Calculated properties

Cd4Sb2S (space group I4/mmm) by r²SCAN -> density of states within about 0.2 eV of the Fermi energy 0.335 states/eV per atom
Bi3Ba6N2 (space group I4/mmm), [110] axis strained uniaxially by -1% by r²SCAN -> theoretical energy band gap 0.00 eV
Re3TiS4Te4 (space group R3m) by HSE06 (remark: doubtful: it includes the strain energy of another functional's geometry) -> ΔEf -0.58 eV per atom
potassium hexachlorotantalate(IV) (K2TaCl6) (space group Fm-3m), (110)-plane biaxial strain: +1% by LDA -> density of states within about 0.2 eV of the Fermi energy 0.949 states/eV per atom
Ga4Al2PSb5 (space group P3m1), +1.5% uniaxial strain along [1-100] by HSE06 -> theoretical minimum direct band gap 0.340 eV
InFe2Ti (space group P4/mmm) by PBEsol -> MAE per unit volume (positive for easy-axis anisotropy) -0.283 MJ/m³, local orbital moment on the most magnetic species 0.028 μB, ν_VRH 0.284, longitudinal wave speed cL in a polycrystal 5.920 km/s, transverse elastic wave velocity in the polycrystal 3.250 km/s, ΘD (elastic) 453.2 K
TlY3 (space group Pm-3m) by WC -> density of states within about 0.2 eV of the Fermi energy 1.419 states/eV per atom, average Fermi velocity 2.422 10⁵ m/s
TlHgCsCl6 (space group P312), [11-20] axis strained uniaxially by +3% by MVS -> CBM effective mass 1.11 m_0
VFeIr2 (space group Pmmm) by r²SCAN (remark: doubtful) -> ΔEf -0.39 eV per atom
BiSnCu (space group R-3m), under 6 GPa by r²SCAN -> lattice constant a 4.336 Å, length of lattice vector c 24.93 Å, mass density 9.605 g cm⁻³, mean distance to the closest neighbouring atom 2.692 Å, minimum first-shell distance around Sn 2.644 Å, maximum first-shell bond length around tin 2.757 Å
FeOsSrO6 (space group P-31m) by mBEEF (remark: not the ground state; doubtful: it includes the strain energy of another functional's geometry) -> ΔEf -1.64 eV per atom
Sc3HfAg4 (space group I4/mmm), I4/mmm order with 50% unlike pairs by r²SCAN -> theoretical energy band gap 0.00 eV
AgTlGeF6 (space group F-43m), on the lattice of NaTlGeF6 by PBEsol -> ν_VRH 0.443
FeLa2O4 (space group I4/mmm) by r²SCAN (remark: doubtful) -> ΔEf -3.00 eV per atom
PtRuMoNb (space group F-43m) by PBEsol -> density of states within about 0.2 eV of the Fermi energy 1.104 states/eV per atom, average Fermi velocity 3.236 10⁵ m/s
PbTi8 (space group I4/mmm) by PET-MAD-S 1.6 (machine-learned potential) -> isotropic shear modulus μ (Hill approximation) 44.47 GPa, VRH-averaged elastic modulus E 115.7 GPa, elastic constant C11 173.1 GPa, elastic constant C12 48.52 GPa, elastic constant C13 80.93 GPa, elastic constant C33 111.5 GPa
ReMoTiSe6 (space group P3m1) by HSE06 -> theoretical energy band gap 0.00 eV
Sr2TeSeV4O16 (space group C2/m), [100] axis strained uniaxially by +1% by r²SCAN -> theoretical energy band gap 1.68 eV
Al2Ba3Ge2 (space group Immm) by HSE06 (remark: without LO-TO splitting) -> maximum zone-center phonon frequency (no LO-TO splitting) 373 1/cm
Zn4CdS2Se3 (space group Imm2) by r²SCAN -> average volume per atom 22.5 Å3/atom
L12 AuCu3 (space group Pm-3m) by r²SCAN-L -> density of states within about 0.2 eV of the Fermi energy 0.296 states/eV per atom
PbFe7 (space group I4/mmm) by PBEsol+DMFT -> highest long-lived on-site d-electron moment in the paramagnetic (PM) phase 2.379 μB, maximum instantaneous local moment of a d shell 2.624 μB
Ir3MoSc4 (space group I4/mmm) by PBEsol+SOC (remark: doubtful) -> largest atomic spin magnetic moment 0.440 μB
Sn3Zn3TaZr2Mg3 (space group P-1), ordered P-1 structure with 44% unlike-atom pairs by GAM (remark: doubtful: it includes the strain energy of another functional's geometry) -> energy difference ΔE with respect to the P-1 arrangement having 67% dissimilar-atom pairs -2.461 meV/atom
AlGa5Co6 (space group Cmmm) by HSE06 (remark: doubtful: it includes the strain energy of another functional's geometry) -> ΔEf -0.13 eV per atom
BaCaMg4As4 (space group Cmmm) by PBEsol+D3 -> theoretical minimum direct band gap 0.557 eV
Ta3TiSi2C6 (space group P3m1) by LAK (remark: doubtful: it includes the strain energy of another functional's geometry) -> ΔEf -0.11 eV per atom
InWCa2O6 (space group Fm-3m) by LDA (remark: doubtful: the average over energy may be far from the value at the Fermi level itself, and can even change the other way) -> density of states within about 0.2 eV of the Fermi energy 0.707 states/eV per atom
CaHfSiGeO7 (space group P1) by PBEsol -> theoretical energy band gap 4.42 eV
ZrK2Br5Cl (space group I4mm) by r²SCAN -> ΔEf -1.99 eV per atom
B5AlN4P2 (space group R3), +0.5% biaxial strain in the (0001) plane by GFN1-xTB (tight binding) -> harmonic mean of the directional hole effective masses 0.626 m_0, E_strained − E_unstrained 0.688 meV/atom, mean in-plane stress σ∥ (positive = tensile) 2.368 GPa
NiPt6Fe (space group P4/mmm), (001)-plane biaxial strain: -2% by PBEsol -> net magnetic moment μ 0.59 μB per atom